First-principles data

PBEsol predicts that SrPbO2 (P-3m1) has a calculated Eg (direct) of 0.886 eV.

r2SCAN predicts that Cu6PbSe8W (F-43m) has an enthalpy of formation of -0.34 eV atom⁻¹.